Calculated properties

Q: What does DFT (PBE) give for CGe8Si (Imm2, no. 44) (+3.38% shear strain between [100] and [010])?
A: The computed bandgap energy is 0.0 eV.

Task: estimate the DFT (PBE) result for AlNi4Si (P-6m2, no. 187).
Answer: computed bandgap energy 0.0 eV

Task: estimate the B3LYP result for MgHfO3 (P4mm).
Answer: computed bandgap energy 4.0 eV

Task: estimate the DFT (PBEsol) result for AsInO4 (P3_121, no. 152) (on the lattice of GaAsO4).
Answer: computed bandgap energy 2.2 eV

Task: estimate the DFT (PBEsol) result for anatase O2Ti (+2.4% uniaxial strain along [001], other dimensions held).
Answer: computed bandgap energy 2.2 eV
As measured, unstrained O2Ti (anatase, I41/amd) has a band gap of 3.2 eV (bulk value).

Task: estimate the DFT (PBEsol) result for CaF2 (Fm-3m) (at 2.5 GPa).
Answer: computed bandgap energy 7.4 eV
When CaF2 (Fm-3m) at ambient pressure is measured, the band gap is 12.6 eV.

Task: estimate the DFT (LDA) result for 6H-CSi.
Answer: computed bandgap energy 2.0 eV
When it is measured, the band gap is 3.02 eV (6H, 0 K, indirect).

Task: estimate the WC result for Fe2HfO6Sr (R32, no. 155) (remark: not the ground state).
Answer: computed bandgap energy 0.0 eV

Task: estimate the DFT (LDA) result for ordered Na0.5Li0.5MoO2 (C2/m, no. 12) (+1.6% biaxial strain in the (100) plane).
Answer: computed bandgap energy 0.0 eV

Task: estimate the HSE06@PBE result for MgCd3Zn2S6 (P3m1) (+1.5% uniaxial strain along [1-100], other dimensions held).
Answer: computed bandgap energy 2.2 eV

Task: estimate the DFT (PBEsol) result for CrMoO6 (P4/n, no. 85) (remark: doubtful: the gap is so narrow that the bands may be crossed or inverted).
Answer: computed bandgap energy 0.1 eV

Q: What does hybrid DFT (HSE06) give for ClO4Rb (F-43m, no. 216) (on the lattice of CsO4Cl)?
A: The computed bandgap energy is 6.7 eV.

Q: What does PBE0 give for Al3NP2 (P3m1, no. 156)?
A: The computed bandgap energy is 1.6 eV.

Task: estimate the optB88-vdW result for InGaAsSb (Ima2).
Answer: computed bandgap energy 0.0 eV

Q: What does PBEsol+D3 give for As4BIn3 (Amm2, no. 38)?
A: The computed bandgap energy is 0.0 eV.

Task: estimate the hybrid DFT (HSE06) result for Pb2ZrTiO6 (R3m).
Answer: computed bandgap energy 4.1 eV